First-principles data

Crystal  Space group  System  Method  Remark  Result
Pr3Ni  Pnma  (010) surface  r2SCAN meta-GGA  on (010), with the saddle 0.76 eV below the gas  DFT-r2SCAN reaction barrier for H2O dissociation starting from the free molecule and clean surface 0.00 eV
DyNi4In6  P-6m2, no. 187  (10-10) slab  r2SCAN meta-GGA  on the Dy side of (10−10), with the saddle 0.41 eV below the gas  DFT-r2SCAN reaction barrier for H2O dissociation starting from the free molecule and clean surface 0.00 eV
ZrGe2  Cmcm, no. 63  (021) slab  r2SCAN meta-GGA  on (021), with the saddle 0.12 eV below the gas  DFT-r2SCAN reaction barrier for H2O dissociation starting from the free molecule and clean surface 0.00 eV
Ti3Ta2MoB4  Amm2  (001) surface  r2SCAN meta-GGA  on the first side of (001), with the saddle 1.42 eV below the gas  DFT-r2SCAN reaction barrier for H2O dissociation starting from the free molecule and clean surface 0.00 eV
RhInSb  F-43m, no. 216  (110) slab  r2SCAN meta-GGA  on (110), O next to In, H to Rh  DFT-r2SCAN reaction barrier for H2O dissociation starting from the free molecule and clean surface 0.51 eV; DFT-r2SCAN reaction barrier for H2O dissociation from the adsorbed molecular precursor 0.89 eV; energy of the H2O dissociation transition state with the r2SCAN functional 0.512 eV
BiIn2Te3  P-3m1, no. 164  (01-13) slab  r2SCAN meta-GGA  on the In side of (01−13), next to In  DFT-r2SCAN reaction barrier for H2O dissociation starting from the free molecule and clean surface 0.84 eV; DFT-r2SCAN reaction barrier for H2O dissociation from the adsorbed molecular precursor 1.21 eV; energy of the H2O dissociation transition state with the r2SCAN functional 0.836 eV; final-state energy for H2O dissociation onto adjacent sites (r2SCAN) 0.10 eV
Ni2HfSi  P63/mmc, no. 194  (0001) slab  r2SCAN meta-GGA  on the Hf side of (0001), with the saddle 0.94 eV below the gas  DFT-r2SCAN reaction barrier for H2O dissociation starting from the free molecule and clean surface 0.00 eV
La5Te7  P-1, no. 2  (12-1) slab  r2SCAN meta-GGA  on (12−1), with the saddle 0.02 eV below the gas  DFT-r2SCAN reaction barrier for H2O dissociation starting from the free molecule and clean surface 0.00 eV
HfTi2  P6/mmm, no. 191  (10-11) slab  r2SCAN meta-GGA  on (10−11), with the saddle 0.84 eV below the gas  DFT-r2SCAN reaction barrier for H2O dissociation starting from the free molecule and clean surface 0.00 eV
Co3InSn2  P6/mmm, no. 191  (10-10) slab  r2SCAN meta-GGA  on (10−10), next to Co  DFT-r2SCAN reaction barrier for H2O dissociation starting from the free molecule and clean surface 0.34 eV; DFT-r2SCAN reaction barrier for H2O dissociation from the adsorbed molecular precursor 0.91 eV; energy of the H2O dissociation transition state with the r2SCAN functional 0.34 eV
CaTm2Se4  P2/m, no. 10  (111) slab  r2SCAN meta-GGA  on (111), with the saddle 0.32 eV below the gas  DFT-r2SCAN reaction barrier for H2O dissociation starting from the free molecule and clean surface 0.00 eV
La4YTe7  C2/m, no. 12  (001) slab  r2SCAN meta-GGA  on the second side of (001), with the saddle 0.09 eV below the gas  DFT-r2SCAN reaction barrier for H2O dissociation starting from the free molecule and clean surface 0.00 eV
ScCoSn  Pnma, no. 62  (101) slab  r2SCAN meta-GGA  on (101), with the saddle 0.65 eV below the gas  DFT-r2SCAN reaction barrier for H2O dissociation starting from the free molecule and clean surface 0.00 eV
CuGe2As3  Cc, no. 9  (010) slab  r2SCAN meta-GGA  on (010), O next to Ge, H to As  DFT-r2SCAN reaction barrier for H2O dissociation starting from the free molecule and clean surface 0.05 eV; DFT-r2SCAN reaction barrier for H2O dissociation from the adsorbed molecular precursor 0.71 eV; energy of the H2O dissociation transition state with the r2SCAN functional 0.052 eV; final-state energy for H2O dissociation onto adjacent sites (r2SCAN) -0.93 eV
Zr5ZnPb3  P63/mcm, no. 193  (10-10) slab  r2SCAN meta-GGA  on (10−10), with the saddle 0.45 eV below the gas  DFT-r2SCAN reaction barrier for H2O dissociation starting from the free molecule and clean surface 0.00 eV
L12 NiPd3  -  (111) slab  r2SCAN meta-GGA  on (111), O next to Ni, H to Ni and Pd  DFT-r2SCAN reaction barrier for H2O dissociation starting from the free molecule and clean surface 0.37 eV; DFT-r2SCAN reaction barrier for H2O dissociation from the adsorbed molecular precursor 0.93 eV; energy of the H2O dissociation transition state with the r2SCAN functional 0.373 eV